DFT-r2SCAN run on Sm2Tc2O7 (space group Fd-3m) (remark: 4f levels left out; 4f moments left out) finished: first-order pressure coefficient of the electronic gap = -6.8 meV/GPa, computed dE_g/d ln V = 1.38 eV, computed volume deformation potential of the minimum direct band gap = 1.73 eV, logarithmic derivative of the magnetic moment with respect to volume = 0.23, bulk modulus −V(∂P/∂V) = 202 GPa
r2SCAN+rVV10 run on AgNbS3 (space group P-1) finished: first-order pressure coefficient of the electronic gap = -64.6 meV/GPa, computed dE_g/d ln V = 2.30 eV, computed volume deformation potential of the minimum direct band gap = 1.24 eV, bulk modulus −V(∂P/∂V) = 35.6 GPa
DFT-r2SCAN run on Sr2MnS2F2 (space group P-4m2) finished: first-order pressure coefficient of the electronic gap = -4.8 meV/GPa, computed dE_g/d ln V = 0.30 eV, computed volume deformation potential of the minimum direct band gap = 0.55 eV, logarithmic derivative of the magnetic moment with respect to volume = 0.21, bulk modulus −V(∂P/∂V) = 61.9 GPa
r2SCAN+U run on Al₄Fe₂Zn₃O₁₂ (space group No. 12) finished: first-order pressure coefficient of the electronic gap = -6.5 meV/GPa, computed dE_g/d ln V = 1.30 eV, logarithmic derivative of the magnetic moment with respect to volume = 0.03, bulk modulus −V(∂P/∂V) = 201 GPa